First-principles data

DFT-r2SCAN run on EuBi2O4I [P4/mmm], (102) surface, ending in O over O and EuBi2I finished: surface energy σ = 0.53 J/m2
DFT-HSE06 run on CuPt-ordered Ga0.5Al0.5As, arsenic-site vacancy, Wyckoff site 3a, x = 0, y = 0, z = 0.62 (remark: further charges may be stable) finished: (3+/1+) thermodynamic transition level above the valence band edge = 0.25 eV, (3+/1+) thermodynamic transition level below the conduction band edge = 1.46 eV, (1+/1-) thermodynamic transition level above the valence band edge = 0.85 eV, (1+/1-) thermodynamic transition level below the conduction band edge = 0.87 eV, (1-/3-) thermodynamic transition level above the valence band edge = 1.63 eV, (1-/3-) thermodynamic transition level below the conduction band edge = 0.09 eV
DFT-r2SCAN run on Ag6 O8 S1 Si1 (0 0 1) surface [No. 141], terminated by half a layer of Ag, with 4 O beneath finished: perpendicular relaxation of the outermost silver atoms away from the slab's central plane = -0.52 Å
r2SCAN with HSE06 band edges run on AgGaS2 [Pna21], interstitial Ag, in the growth that favours it most finished: ΔEf(q = +1) with the Fermi energy at the VBM = -0.15 eV, ΔEf(q = 0) with the Fermi energy at the VBM = 2.20 eV, ΔEf(q = -1) with the Fermi energy at the VBM = 5.12 eV